DFT results

[PET-MAD-S 1.6 (machine-learned potential)] ordered Sr₀.₅Ca₀.₅Ag (P4/mmm, No. 123): G_Hill = 15.72 GPa, Young's modulus E in the Hill approximation = 41.47 GPa, stiffness matrix element C11 = 54.06 GPa, stiffness matrix element C12 = 29.21 GPa, stiffness matrix element C13 = 29.59 GPa, stiffness matrix element C33 = 60.36 GPa
[PET-OMat-S+D3(BJ) (machine-learned potential)] ordered Zn₀.₈Hg₀.₂Se₀.₂Te₀.₈ (P1, No. 1): G_Hill = 20.55 GPa, Young's modulus E in the Hill approximation = 53.97 GPa, highest Γ-point phonon frequency of the simulation cell = 208.1 cm⁻¹, energy of mixing ΔE_mix (reference states: Zn₅SeTe₄ and Hg₅SeTe₄, both in space group I4̄) = 4.040 meV per atom, Poisson's ratio (Hill) = 0.313, polycrystalline longitudinal elastic wave velocity vl = 3.496 km/s
[SevenNet-l3i5 (machine-learned potential)] La2Au6Al (P-3m1): G_Hill = 19.52 GPa, Young's modulus E in the Hill approximation = 54.68 GPa, stiffness matrix element C11 = 109.2 GPa, stiffness matrix element C12 = 74.52 GPa, stiffness matrix element C13 = 84.50 GPa, stiffness matrix element C33 = 130.2 GPa
[PET-OMat-S (machine-learned potential)] Al₆CuLi₃Ni₂Y₆ (P6̄, No. 174): G_Hill = 29.60 GPa, Young's modulus E in the Hill approximation = 76.12 GPa, highest Γ-point phonon frequency of the simulation cell = 391.9 cm⁻¹, energy of mixing ΔE_mix (reference states: Y₃NiCu₂Al₃ and Y₃NiLi₂Al₃, both in space group P6̄2m) = -0.110 meV per atom, Poisson's ratio (Hill) = 0.286, polycrystalline longitudinal elastic wave velocity vl = 4.862 km/s
[PET-OMAD-S (machine-learned potential)] Cu2InGa5P4S4 (I-42m): G_Hill = 36.95 GPa, Young's modulus E in the Hill approximation = 95.75 GPa, highest Γ-point phonon frequency of the simulation cell = 373.9 cm⁻¹, energy of mixing ΔE_mix (reference states: CuIn₃P₂S₂ and CuGa₃P₂S₂, both in space group P4̄m2) = 11.58 meV per atom, Poisson's ratio (Hill) = 0.296, polycrystalline longitudinal elastic wave velocity vl = 5.369 km/s
[r²SCAN] Zn2PCl (I-42d): G_Hill = 17.57 GPa, Young's modulus E in the Hill approximation = 47.16 GPa, stiffness matrix element C11 = 59.54 GPa, stiffness matrix element C12 = 44.45 GPa, stiffness matrix element C13 = 40.57 GPa, stiffness matrix element C33 = 80.93 GPa
[PET-OMat-S (machine-learned potential)] AgFeRh4AlGa (I-4m2): G_Hill = 65.00 GPa, Young's modulus E in the Hill approximation = 174.3 GPa, highest Γ-point phonon frequency of the simulation cell = 316.0 cm⁻¹, energy of mixing ΔE_mix (reference states: AgFeRh₄Al₂ and AgFeRh₄Ga₂, both in space group P4/mmm) = -0.716 meV per atom, Poisson's ratio (Hill) = 0.341, polycrystalline longitudinal elastic wave velocity vl = 5.240 km/s
[PET-OMat-S (machine-learned potential)] Sn₂Au₃RuEr₂ (P4̄m2, No. 115): G_Hill = 13.11 GPa, Young's modulus E in the Hill approximation = 37.29 GPa, highest Γ-point phonon frequency of the simulation cell = 149.9 cm⁻¹, Poisson's ratio (Hill) = 0.422, polycrystalline longitudinal elastic wave velocity vl = 2.778 km/s, polycrystalline transverse sound velocity = 1.020 km/s